compound & symmetry & functional & remark & result \\
\hline
In3(BF4)2 & R-3m & r2SCAN meta-GGA & elastically unstable & elastic modulus c11 23.3 GPa; elastic modulus c12 28.3 GPa; elastic modulus c13 14.7 GPa; elastic modulus c33 31.0 GPa; elastic modulus c44 -0.7 GPa; elastic modulus c14 -5.8 GPa \\
La4MgSc & P4/mmm, no. 123 & r2SCAN meta-GGA & - & elastic modulus c11 49.5 GPa; elastic modulus c12 6.4 GPa; elastic modulus c13 25.1 GPa; elastic modulus c33 37.6 GPa; elastic modulus c44 33.4 GPa; elastic modulus c66 21.4 GPa \\
LaZn3Si2 & C2/m & r2SCAN meta-GGA & - & elastic modulus c44 22.7 GPa; elastic modulus c55 33.1 GPa; elastic modulus c66 26.8 GPa; elastic modulus c15 -5.0 GPa; elastic modulus c25 -12.0 GPa; elastic modulus c35 -8.1 GPa \\
Mn2Fe & Cm & r2SCAN meta-GGA & - & elastic modulus c11 178 GPa; elastic modulus c12 67.4 GPa; elastic modulus c13 36.5 GPa; elastic modulus c22 126 GPa; elastic modulus c23 89.6 GPa; elastic modulus c33 168 GPa \\
K2Se4SnZr & P2/m, no. 10 & r2SCAN+rVV10 & - & elastic modulus c46 11.6 GPa \\
InMg3Sc2 & Fmmm, no. 69 & r2SCAN meta-GGA & - & elastic modulus c11 102 GPa; elastic modulus c12 24.7 GPa; elastic modulus c13 25.4 GPa; elastic modulus c22 112 GPa; elastic modulus c23 28.1 GPa; elastic modulus c33 116 GPa \\
AlSr3 & P4/mmm, no. 123 & r2SCAN meta-GGA & - & elastic modulus c11 34.9 GPa; elastic modulus c12 7.4 GPa; elastic modulus c13 13.1 GPa; elastic modulus c33 25.2 GPa; elastic modulus c44 13.6 GPa; elastic modulus c66 13.5 GPa \\
Ca2SiZn & Amm2, no. 38 & r2SCAN meta-GGA & - & elastic modulus c44 27.9 GPa; elastic modulus c55 28.7 GPa; elastic modulus c66 36.1 GPa \\
Sr8Zn2Ga & C2/m & r2SCAN meta-GGA & - & elastic modulus c11 26.7 GPa; elastic modulus c12 10.5 GPa; elastic modulus c13 11.8 GPa; elastic modulus c22 32.4 GPa; elastic modulus c23 12.1 GPa; elastic modulus c33 32.0 GPa \\
CdS2O3·2H2O & P2_1/c, no. 14 & r2SCAN+rVV10 & - & elastic modulus c44 13.6 GPa; elastic modulus c55 8.4 GPa; elastic modulus c66 9.1 GPa; elastic modulus c15 -4.2 GPa; elastic modulus c25 -0.7 GPa; elastic modulus c35 -1.8 GPa \\
F11NaTiZr2 & C2/m, no. 12 & r2SCAN+U & - & elastic modulus c46 -5.9 GPa \\
Au5La3Zn6 & Immm, no. 71 & r2SCAN meta-GGA & - & elastic modulus c44 34.5 GPa; elastic modulus c55 18.1 GPa; elastic modulus c66 37.0 GPa \\
Al3InLa & Imma, no. 74 & r2SCAN meta-GGA & - & elastic modulus c11 108 GPa; elastic modulus c12 44.9 GPa; elastic modulus c13 46.9 GPa; elastic modulus c22 112 GPa; elastic modulus c23 34.4 GPa; elastic modulus c33 129 GPa \\
Mg6SrZn4 & P-6m2, no. 187 & r2SCAN meta-GGA & - & elastic modulus c11 78.9 GPa; elastic modulus c12 34.0 GPa; elastic modulus c13 21.7 GPa; elastic modulus c33 94.1 GPa; elastic modulus c44 33.1 GPa \\
I2NbO & C2, no. 5 & r2SCAN+rVV10 & - & elastic modulus c46 -2.3 GPa \\
B3MnMo3 & Cmcm, no. 63 & r2SCAN meta-GGA & - & elastic modulus c44 175 GPa; elastic modulus c55 228 GPa; elastic modulus c66 224 GPa \\